Calculated properties

Calculations on rhombohedral B₅N₆Sb (R32) (using the AlB₅N₆ cell parameters) with GFN1-xTB (tight binding) yield an average DOS within approximately ±0.4 eV of the Fermi level of 0.425 states/eV per atom.

Calculations on orthorhombic CO₄Si (Cmmm) with r²SCAN+rVV10 yield a calculated band gap of 2.8 eV.